With r2SCAN, we obtain for monoclinic Rb4RuO5 in C2 a hole effective mass at 19° from the c axis of 14 m₀.

With r2SCAN, we obtain for monoclinic Rb3K2UO6 in C2/m a valence-band hole effective mass at an angle of 7° to the reciprocal axis c* of 5.5 m₀, a hole mass along the b-axis of 9.7 m₀ and a hole band mass in a direction inclined at 7° to [100] of 28 m₀.

With r2SCAN+rVV10, we obtain for tetragonal Cs3Ca2Cl6 in I4/mmm a hole effective mass mh* in the (001) plane of 16 m₀ and a hole effective mass along [001] of 37 m₀.

With r2SCAN, we obtain for trigonal RbNaBiF6 in P-31c a hole effective mass mh* in the (001) plane of 16 m₀.

With r2SCAN, we obtain for BaRuO4F in P-1 an effective hole mass along a direction 2 degrees from the crystallographic b axis of 13 m₀ and a hole band mass in a direction inclined at 10° to [100] of 19 m₀.

As measured, PbTe (Fm-3m) has a hole mass of 0.3 m_e (1e+20 carriers per cm³, 298 K, p-type, optical free-carrier effective mass, infrared reflectivity dispersion analysis). Calculations on rock-salt PbTe in Fm-3m with HSE06+SOC yield a mh of 0.065 m₀ and a hole effective density of states (Nv) at 300 K of 2.2e+18 per cm³.

With r2SCAN+U, we obtain for triclinic CaY3Ti4O12 in P1 a hole effective mass along [001] of 3.5 m₀, a hole effective mass mh* at 7° to the [1−10] axis of 5.9 m₀ and a hole effective mass mh* at 10° to the [110] axis of 13 m₀.

Calculations on KLiCuF6 in C2/m with r2SCAN yield a hole mass along the b-axis of 16 m₀ and a valence-band hole effective mass at an angle of 7° to the reciprocal axis c* of 38 m₀.

With r2SCAN, we obtain for monoclinic Cs2LiMn(CN)6 in C2/m a hole mass along the b-axis of 3.5 m₀, a valence-band hole effective mass at an angle of 16° to the reciprocal axis c* of 4.5 m₀ and a hole band mass in a direction inclined at 16° to [100] of 9.7 m₀.

With r2SCAN, we obtain for rhombohedral CsTeF6 in R-3m a hole effective mass mh* in the (001) plane of 17 m₀ and a hole effective mass along [001] of 6.7 m₀.

Calculations on monoclinic Ba2CoSbO6 in C2/m with r2SCAN+U yield a hole effective mass mh* at 3° to the [101] axis of 3.7 m₀, a hole effective mass mh* at 4° to the [10−1] axis of 7.9 m₀ and a hole mass along the b-axis of 10 m₀.

Calculations on tetragonal Rb2MgCrF6 in I4/mmm with r2SCAN+U yield a hole effective mass mh* in the (001) plane of 42 m₀ and a hole effective mass along [001] of 15 m₀.

With r2SCAN, we obtain for monoclinic Rb3BiF7 in Cm a hole band mass in a direction inclined at 11° to [100] of 10 m₀, a valence-band hole effective mass at an angle of 11° to the reciprocal axis c* of 26 m₀ and a hole mass along the b-axis of 31 m₀.

With r2SCAN+rVV10, we obtain for triclinic La6IrBr10 in P-1 a hole effective mass at 10° from the c axis of 1.1 m₀, a hole band mass in a direction inclined at 14° to [100] of 2.4 m₀ and a hole mass 16° off the (010) normal of 5.1 m₀.

With r2SCAN+U, we obtain for Y2CoFeO6 in C2/m a hole mass along the b-axis of 0.64 m₀, a hole effective mass at 4° from the c axis of 0.74 m₀ and a hole effective mass mh* at 4° from the (100) normal of 16 m₀.

Calculations on triclinic TlSrFe2Br8 in P1 with r2SCAN+U+rVV10 yield a hole band mass in a direction inclined at 10° to [100] of 28 m₀.

Calculations on orthorhombic Tl2CrCl3F in Cmmm with r2SCAN+U+rVV10 yield a hole effective mass along the a axis of 1.7 m₀ and a hole mass along the b-axis of 9.5 m₀.

Calculations on triclinic Rb6Co3Cl14 in P1 with r2SCAN+U+rVV10 yield a hole effective mass along the a axis of 5.6 m₀.

Calculations on Ca5Sb2P in Pnma with r2SCAN+rVV10 yield a hole mass along the b-axis of 1.2 m₀, a hole effective mass along [001] of 5.0 m₀ and a hole effective mass along the a axis of 44 m₀.

With r2SCAN, we obtain for Ag2CdF6 in P-1 a hole effective mass along the a axis of 3.2 m₀ and a hole effective mass at 18° from the c axis of 30 m₀.

Calculations on triclinic TlFe2SnCl8 in P1 with r2SCAN+U+rVV10 yield a hole effective mass at 7° from the c axis of 5.4 m₀, a hole mass 13° off the (010) normal of 10 m₀ and a hole band mass in a direction inclined at 20° to [100] of 34 m₀.

Calculations on triclinic AgPdF6 in P-1 with r2SCAN yield a hole effective mass mh* at 23° from the (100) normal of 8.9 m₀ and a hole effective mass mh* at 9° to the [111] axis of 15 m₀.

Calculations on monoclinic Ag2ZnZr2F14 in C2/m with r2SCAN yield a hole effective mass mh* at 18° to the [101] axis of 34 m₀.

Calculations on orthorhombic Sc2RhPuO8 in Cmmm with r2SCAN yield a hole effective mass along [001] of 3.9 m₀, a hole effective mass along the a axis of 6.3 m₀ and a hole mass along the b-axis of 13 m₀.